DFT results

Crystal	Space group	System	Method	Remark	Result	measured
Ag5Cu3	P4/mmm	uniaxial strain ε = -1.5% along [110]	HSE06	-	DOS within ~0.2 eV of EF 0.222 states/eV per atom; ΔE vs. the undeformed cell 0.969 meV per atom; uniaxial tensile stress (negative in compression) -1.119 GPa	-
HfRu3TaTi	P3m1	-	r2SCAN	-	out-of-plane (c-axis) ρλ product 13.14 10⁻¹⁶ Ω m²	-
Be2Cd2SeTe3	Amm2	-	r2SCAN	-	harmonic mean of the directional hole effective masses 0.277 m₀	-
ZrCuSn	P63mc	-	r2SCAN	-	V/N 18.8 Å³ per atom	-
Al4GaInN3P3	Cm	uniaxial strain ε = -3% along [100]	r2SCAN	without LO-TO splitting	highest phonon wavenumber at q = 0 (without LO–TO splitting) 712 cm⁻¹	-
AgAlPd2	P4/mmm	-	HSE06	-	formation energy per atom -0.75 eV atom⁻¹	-
Cd3Mg2SSe4	R3m	(0001) biaxial strain, ε∥ = +1.5%, ε⊥ = 0	r2SCAN	-	nearest-neighbor distance averaged over all atoms 2.607 Å; shortest Mg–neighbor distance in the first coordination shell 2.570 Å; maximum first-shell bond length around magnesium 2.610 Å	-
HfScSn	P4/nmm	-	LDA	doubtful: it includes the strain energy of another functional's geometry	formation energy per atom -0.55 eV atom⁻¹	-
GeS2	I-42d	-	GW (G0W0@PBE)	-	calculated bandgap energy 3.96 eV	GeS2 (phase not stated): band gap 3.4 eV
PdCuIn2	P4/mmm	-	MGGAC	-	DOS within ~0.2 eV of EF 0.263 states/eV per atom; mean carrier speed at the Fermi energy 10.16 10⁵ m/s	-
ordered In0.75Al0.25Bi	P-43m	-	LDA	doubtful: it includes the strain energy of another functional's geometry	formation energy per atom 0.02 eV atom⁻¹	-
C3MgN6Zn2	C2/m	-	G0W0+BSE	-	binding energy of the first direct exciton 0.742 eV; BSE refractive index at 589 nm 2.039	-
CsF6RbTe	P3	-0.5% (0001) biaxial strain	r2SCAN	without LO-TO splitting	highest phonon wavenumber at q = 0 (without LO–TO splitting) 524 cm⁻¹	-
Al2CuRh3	P4/mmm	-	MACE-MPA-0 (machine-learned potential)	-	c44 117.6 GPa; Hill-averaged Poisson ratio 0.282; aggregate compressional wave velocity VP 6.009 km/s; transverse acoustic velocity vT in polycrystalline form 3.309 km/s; Debye temperature (elastic) 462.4 K	-
In2GaAlAs4	P3m1	-	r2SCAN	-	formation energy per atom -0.43 eV atom⁻¹	-
AlNi7	I4/mmm	(100) biaxial strain, ε∥ = +1.5%, ε⊥ = 0	r2SCAN	-	lowest optical-branch frequency at the BZ center (negative for an imaginary mode) 142.3 cm⁻¹	-
CuInSn	P42/mmc	-	HSE06	-	formation energy per atom -0.01 eV atom⁻¹	-
Pb4SSe2Te	R3m	-	PET-OMat-S (machine-learned potential)	without LO-TO splitting	highest phonon wavenumber at q = 0 (without LO–TO splitting) 187 cm⁻¹	-
CsCu4RbS8V2	Pm	-	LDA	doubtful: it includes the strain energy of another functional's geometry	formation energy per atom -0.91 eV atom⁻¹	-
Li2O4Rb2Sn	C2/m	-	DD-RSH-CAM	-	calculated minimum direct band gap 6.459 eV	-
AuIrSc4	P4/mmm	-	PET-OMat-S (machine-learned potential)	-	bulk modulus B 79 GPa	-
CdBeSeTe	P3m1	-	PBEsol	without LO-TO splitting	highest phonon wavenumber at q = 0 (without LO–TO splitting) 526 cm⁻¹	-
Al3CuIrW	P2/m	-	HSE06	-	calculated bandgap energy 0.00 eV	-
Sn3Ge8Si	P3m1	+4.5% shear strain between [11-20] and [0001]	HSE06	-	calculated bandgap energy 0.00 eV	-
ZnZr3	P-6m2	-	PBEsol	without LO-TO splitting	highest phonon wavenumber at q = 0 (without LO–TO splitting) 196 cm⁻¹	-
ordered ZnS0.25Se0.75	Cm	-1% (001) biaxial strain	Stillinger-Weber (force field)	-	V/N 21.8 Å³ per atom	-
Al2CaGeO8Si	P3	-	LDA	-	electron effective mass 0.47 m₀	-
O8Si2TaY	I-4m2	-	SG4	-	harmonic mean of the directional hole effective masses 2.439 m₀	-
HfTaNbC2	Imm2	-2% biaxial strain in the (001) plane	MS-PBEl	-	DOS within ~0.2 eV of EF 0.274 states/eV per atom	-
Ag2CsRbSe2	P4mm	lattice parameters set to CsRbNa2Se2 values	r2SCAN+D3(BJ)	doubtful	static k value 14.6	-
Cs2N2Se	R-3m	-	HSE06	-	V/N 32.3 Å³ per atom	-
CdHg2SeTe3Zn	Cm	-	r2SCAN	-	V/N 32.0 Å³ per atom	-